Calculated properties

HSE06 gives a neutral N interstitial in InGa6AlN8 (space group P3m1) (48-atom cell) (remark: doubtful: the run may have ended in a false, metastable or unconverged electronic or spin state) a calculated widest gap near the Fermi level of 1.192 eV, a calculated gap between filled and empty levels of 1.192 eV and a largest spin moment on one atom of 0.368 μB.

HSE06 gives Cs6TeSO8F2 (space group F-43m) a calculated band gap of 4.2 eV.

HSE06 gives a (001)-oriented surface of MoTa3 (space group P2_1/m) (11.0 Å film) a calculated band gap of 0.0 eV.

r2SCAN gives C substituting for O in MgY3O (space group C2/m) (1 in 7) a substitution energy of 4.5 eV.

PBEsol gives a neutral Se-on-Si antisite defect in Y8Si3Te3Se (space group R-3m) (30-atom cell, from the pure elements) a formation energy of -2.2 eV.

HSE06 predicts that Pb substituting for Mg in Ga2CuLaMg (space group I-4m2) (1 in 5) has a substitution energy of 0.0 eV.

LDA predicts that Hg substituting for Ag (5-fold site) in triclinic silver dimolybdate (1 in 8) (remark: doubtful: it includes the strain energy of another functional's geometry) has a substitution energy of 0.3 eV.

PBEsol gives ordered Ge0.5Si0.5C (space group Ama2) a density of states within about 0.2 eV of the Fermi level of 0.258 states/eV per atom.

HSE06+D3 gives a 2D form of Pt3SnS8 (space group P2/m) (1 layer) an ionization potential of 6.8 eV.

r2SCAN predicts that PdKCsH2 (space group I4mm) has a volume of 25 Å³/atom.

r2SCAN predicts that the (11-20) surface of Cd3STe2 (space group P3m1) (6.6 Å film) has a calculated band gap of 1.9 eV.

r2SCAN predicts that a (100)-oriented surface of Bi2CaF8 (space group I4/mmm) (8.4 Å film) has a surface energy of 0.4 J/m2.